Q: What does rigid-ion Morse (force field) give for MgSiO3 (R32)?
A: The compression modulus is 215 GPa.
Experimentally, MgSiO3 (pyroxene) has a bulk modulus of 107 GPa.

Q: What does DFT-r2SCAN give for Ru2HfSi (P4/mmm)?
A: The compression modulus is 245 GPa.

Task: estimate the PET-MAD-S 1.6 (machine-learned potential) result for Sr6CuN (C2/m).
Answer: compression modulus 18 GPa

Task: estimate the DFT-PBEsol result for MgYZn4 (P6/mmm).
Answer: compression modulus 72 GPa

Task: estimate the PET-OMat-S (machine-learned potential) result for RbKSe5 (Cm).
Answer: compression modulus 13 GPa

Task: estimate the PET-MAD-S 1.6 (machine-learned potential) result for HfVTi2N4 (Pmmm).
Answer: compression modulus 257 GPa

Q: What does PET-OMat-S (machine-learned potential) give for Zr2AuZn (Pmm2)?
A: The compression modulus is 110 GPa.

Q: What does DFT-PBEsol give for Co4Cu5 (I4/mmm)?
A: The compression modulus is 196 GPa.

Q: What does DFT-PBEsol give for NiZnAl (Imma)?
A: The compression modulus is 120 GPa.

Task: estimate the SevenNet-l3i5 (machine-learned potential) result for CoCu2Al (Pmmm).
Answer: compression modulus 155 GPa

Task: estimate the PET-OMat-S (machine-learned potential) result for HfTiCu (P4/mmm).
Answer: compression modulus 116 GPa

Task: estimate the DFT-PBEsol result for Co3CuAl4 (P4/mmm).
Answer: compression modulus 175 GPa

Task: estimate the DFT-PBEsol result for Ti5Nb3 (P4/mmm).
Answer: compression modulus 134 GPa

Q: What does MACE-MPA-0 (machine-learned potential) give for SrMgSbH (P3m1)?
A: The compression modulus is 28 GPa.

Task: estimate the DFT-PBEsol result for Ta4Nb4CoRu (Cmmm) (remark: doubtful: it relaxed to a cell whose proportions differ from the given one's by over 8%).
Answer: compression modulus 216 GPa

Task: estimate the PET-OMat-S+D3(BJ) (machine-learned potential) result for Hf3SeS4Te (P1).
Answer: compression modulus 33 GPa

Task: estimate the PET-OMat-S+D3(BJ) (machine-learned potential) result for CsMg3ZnPAs2 (Pmm2) (remark: doubtful: the cell is unstable against strain in DFT).
Answer: compression modulus 34 GPa

Task: estimate the DFT-PBEsol result for NbFe2 (I4/mmm).
Answer: compression modulus 207 GPa

Q: What does DFT-PBEsol give for CsTlBa2Br6 (R3)?
A: The compression modulus is 15 GPa.

Task: estimate the DFT-HSE06 result for CrRh2 (P6_3/mmc).
Answer: compression modulus 280 GPa

Task: estimate the PET-OMAD-S (machine-learned potential) result for ordered Sb2S2.5Te0.5 (C2/m).
Answer: compression modulus 22 GPa

Task: estimate the DFT-PBEsol result for La2Zn2AlGa (Cm).
Answer: compression modulus 61 GPa

Q: What does DFT-PBEsol give for Zr7TiN4 (Imm2)?
A: The compression modulus is 189 GPa.

Q: What does DFT-PBEsol give for ordered Hf0.5Zr0.5B2 (Pmma) (superlattice, 2/2 stacking)?
A: The compression modulus is 256 GPa.